DFT results

Experiment gives Li3PO4 (Pmn21) a density of 2.478 g/cm³ (lithiophosphate).
Task: estimate the GGA-PBE result for β-Li3PO4.
Answer: crystal density 2.41 g cm⁻³, formation energy ΔEcp relative to the most competing phases -137 meV atom⁻¹ and cohesive energy 5.00 eV per atom

When Ta2B (I4/mcm) is measured, the density is 15.24 g/cm³ (X-ray density).
Task: estimate the GGA-PBE result for Ta2B [I4/m] (no spin).
Answer: crystal density 15.02 g cm⁻³, cohesive energy 8.05 eV per atom and DOS at EF 0.49 per eV per atom

Q: What does r²SCAN give for tantalum vanadium carbide (TaV2C2) [P63/mmc] (treated as non-magnetic)?
A: The crystal density is 9.21 g cm⁻³, the cohesive energy is 7.05 eV per atom and the DOS at EF is 0.659 per eV per atom.

Task: estimate the r²SCAN result for intermetallic Zr2Fe [I4/mcm].
Answer: crystal density 6.94 g cm⁻³, formation energy ΔEcp relative to the most competing phases 112 meV atom⁻¹, cohesive energy 5.34 eV per atom and DOS at EF 1.25 per eV per atom

Q: What does r2SCAN+rVV10 give for Th3Pd3As4 [I-43d]?
A: The crystal density is 10.22 g cm⁻³, the formation energy ΔEcp relative to the most competing phases is -13 meV atom⁻¹ and the cohesive energy is 5.70 eV per atom.

Task: estimate the GGA-PBE result for lead nickel fluoride (PbNiF8) [P-1].
Answer: crystal density 4.58 g cm⁻³, formation energy ΔEcp relative to the most competing phases -14 meV atom⁻¹ and cohesive energy 3.28 eV per atom

Q: What does r²SCAN give for erbium titanium rhenium silicide (Er2TiRe2Si3) [Cmcm]?
A: The crystal density is 10.45 g cm⁻³, the formation energy ΔEcp relative to the most competing phases is 224 meV atom⁻¹ and the DOS at EF is 0.41 per eV per atom.

When ReO2 (orthorhombic, Pbcn) is measured, the density is 11.4 g/cm³ (298 K).
Q: What does GGA-PBE give for ReO2 [Fm-3m]?
A: The crystal density is 12.33 g cm⁻³, the formation energy ΔEcp relative to the most competing phases is 525 meV atom⁻¹, the cohesive energy is 5.66 eV per atom and the DOS at EF is 0.81 per eV per atom.

Q: What does r²SCAN give for rubidium barium sulfide (Rb4BaS3) [Imm2]?
A: The crystal density is 2.83 g cm⁻³, the formation energy ΔEcp relative to the most competing phases is 84 meV atom⁻¹ and the cohesive energy is 3.17 eV per atom.

Q: What does r²SCAN give for RbAu2PS4 [I222]?
A: The crystal density is 5.01 g cm⁻³, the formation energy ΔEcp relative to the most competing phases is 36 meV atom⁻¹ and the cohesive energy is 3.38 eV per atom.

Task: estimate the r2SCAN+U result for chromium titanium fluoride (CrTiF7) [Imma].
Answer: crystal density 3.05 g cm⁻³ and formation energy ΔEcp relative to the most competing phases 35 meV atom⁻¹

Task: estimate the r2SCAN+D3 result for Hg5Br3Cl [Cm].
Answer: crystal density 7.97 g cm⁻³ and formation energy ΔEcp relative to the most competing phases 16 meV atom⁻¹

Q: What does r2SCAN+rVV10 give for (NH4)2(Br2)Br2 [Cmce]?
A: The crystal density is 2.55 g cm⁻³ and the cohesive energy is 2.93 eV per atom.

Q: What does r2SCAN+rVV10 give for TlFeSbI6 [P-1]?
A: The crystal density is 5.39 g cm⁻³, the formation energy ΔEcp relative to the most competing phases is 65 meV atom⁻¹ and the cohesive energy is 2.47 eV per atom.

Task: estimate the r2SCAN+rVV10 result for MgMnVSe3 [P3m1].
Answer: crystal density 5.20 g cm⁻³, formation energy ΔEcp relative to the most competing phases 50 meV atom⁻¹ and cohesive energy 4.16 eV per atom

Q: What does r²SCAN give for Cs2LiScI6 [Fm-3m]?
A: The crystal density is 4.37 g cm⁻³, the formation energy ΔEcp relative to the most competing phases is 16 meV atom⁻¹ and the cohesive energy is 3.04 eV per atom.

Task: estimate the r²SCAN result for intermetallic LaGa2 [P6/mmm].
Answer: crystal density 6.44 g cm⁻³, formation energy ΔEcp relative to the most competing phases -73 meV atom⁻¹, cohesive energy 4.02 eV per atom and DOS at EF 0.45 per eV per atom

Task: estimate the r²SCAN result for KSrBi [P4/nmm].
Answer: crystal density 4.03 g cm⁻³ and cohesive energy 2.49 eV per atom

Task: estimate the r2SCAN+rVV10 result for cesium sodium lead oxide (Cs3NaPb8O18) [R-3m].
Answer: crystal density 6.35 g cm⁻³ and cohesive energy 3.83 eV per atom

Experiment gives ZrI4 (cubic, Pa-3) a density of 4.85 g/cm³ (298 K). Experiment gives ZrI4 (phase not stated) a cohesive energy of 3.13 eV per atom (heats of formation).
Q: What does GGA-PBE give for zirconium iodide (ZrI4) [P2/m]?
A: The crystal density is 4.20 g cm⁻³, the formation energy ΔEcp relative to the most competing phases is 60 meV atom⁻¹ and the cohesive energy is 3.17 eV per atom.

Q: What does r²SCAN give for iron palladium phosphide (Fe2PdP) [I-42m]?
A: The crystal density is 8.13 g cm⁻³, the cohesive energy is 4.45 eV per atom and the DOS at EF is 0.458 per eV per atom.

Task: estimate the r2SCAN+rVV10 result for cesium sodium tungsten bromide (Cs2NaWBr6) [Fm-3m].
Answer: crystal density 4.89 g cm⁻³, formation energy ΔEcp relative to the most competing phases 48 meV atom⁻¹ and cohesive energy 3.40 eV per atom

Task: estimate the r²SCAN result for Li3Ti5Al8 [P4/mmm].
Answer: crystal density 3.06 g cm⁻³, cohesive energy 3.87 eV per atom and DOS at EF 0.557 per eV per atom

Q: What does r2SCAN+U+rVV10 give for RbFeCl3 [Cmmm]?
A: The crystal density is 3.40 g cm⁻³ and the formation energy ΔEcp relative to the most competing phases is 13 meV atom⁻¹.